When the band of the bend of OH bonded to Si (the higher in wavenumber of 2 such; one mode per cell) at the reacting site after the step O-SiMe3* + ZnEt2 → O-ZnEt* + SiMe3Et (earlier: SiMe3(NMe2) binds at O-H and loses NMe2 as HNMe2) on Q³ α-cristobalite SiO2(101) surface (4.9 SiOH nm⁻²) (1.6 nm² cell) is calculated with rev-vdW-DF2 (remark: such values missed their lab check in r2SCAN+rVV10; the product may have lower forms), the vibrational frequency in the harmonic approximation is 973 1/cm.
We ran r2SCAN on r2SCAN+rVV10 geometries on a Ti atom (in C9H21O3Ti; bonded to 3 O, and to 3 O of the surface) of the adsorbed product of the step O-H* + Ti(OiPr)4 → O-Ti(OiPr)3* + iPrOH on chlorinated α-Al2O3(0001), with 5.1 terminal Cl and 5.1 bridging OH per nm² (coverage 0.73 per nm²) (remark: the product may have lower forms; less sure, as electrons probably drifted into a level that the hole pulls down) and found that its Bader charge on Ti in the core-hole state, including the charge of the hole is 1.99 e and its Bader electrons gained by the adsorbate upon core-hole creation (overestimates the charge transfer) is 0.53.
We ran PBEsol on an ordered alloy with Nb on 1 of 16 Cu sites in Cu (space group Fm-3m) (neutral Cu15Nb cell of symmetry Im-3m, in tension along [110], other stresses relaxed) and found that its true tensile stress at 10% strain is 3.09 GPa.
We ran ωB97M-V/SMD//B3LYP-D4 on the first transition state in the aqueous cleavage of the Si-O bond of SiF3-OAl(OH)3⁻ (a cluster model of a silicate of Al) by water (3 further explicit waters, in pure water, associative path; at this point: Si-O forms) and found that its Si-O WBO (bond to leaving group) is 0.89, its intrinsic atomic orbital (IAO) charge on the Si center is 2.07 e, its IAO charge on the leaving O is -1.06 e and its Wiberg bond index (WBI) for the incipient Si–O bond is 0.13.
When a carbon substitutional on nitrogen complexed with a lithium substitutional on aluminum (C(N)–Li(Al)) in wurtzite aluminium nitride (space group P63mc, No. 186) (charge -2, spin 1/2, about C3v symmetry, nucleus: N with 4 Al at 1.87 to 1.94 Å, 2.95 Å from the atom with the most spin, mean of 3 alike) is calculated with r2SCAN on HSE06 geometries (remark: in a test radical the isotropic part was over 25% off the all-electron value), the ¹⁴N isotropic hyperfine coupling constant is 9.01 MHz and the nitrogen-14 anisotropic hyperfine parameter (A∥ − a)/2 is 1.97 MHz.
When an extra Ir atom in amorphous GeSe2 (charge -1, Fermi level at mid-gap, mean over cells' lowest sites) is calculated with r2SCAN+rVV10 on r2SCAN geometries (remark: not checked against measurements; a learned potential made the glass; the guest binds to a flaw of the glass in some cells), the solution energy relative to bulk Ir is -0.43 eV and the solution energy relative to an isolated Ir atom is -8.00 eV.
When the gas-phase dissociation Hf(NMe2)3(SMe)⁺ → Hf(NMe2)3⁺ + SMe is calculated with ωB97M-V//ωB97X-D3(BJ) (remark: not checked against measurements), the 0 K dissociation energy is 2.12 eV.
When an isolated Ag atom dissolved interstitially in a-C:H (H atomic fraction 36%) (charge +1, mean over cells) is calculated with r2SCAN (remark: not checked against measurements; the glass is a bond-switching model), the barrier to diffuse 10 Å from its lowest-energy site is 1.37 eV.